With r2SCAN with semicore states, we obtain for an In atom (bonded to 6 O at 2.13 to 2.27 Å) in a-InGaZnO₄ (defect-free quenched configuration #5) (remark: such values missed their lab check, which had only other elements; a learned potential made the glass; the sign means little, as η is near 1) a C_Q(¹¹⁵In) of 101 MHz.
With scalar-relativistic r2SCAN, we obtain for an isolated neutral Xe–Ba atom pair (spin-polarized (unrestricted), lowest state found) a N↑ − N↓ at 2.6 Å separation of 0.00, a N↑ − N↓ at 2.8 Å separation of 0.00, a N↑ − N↓ at 3 Å separation of 0.00, a N↑ − N↓ at 3.25 Å separation of 0.00, a N↑ − N↓ at 3.5 Å separation of 0.00 and a N↑ − N↓ at 3.75 Å separation of 0.00.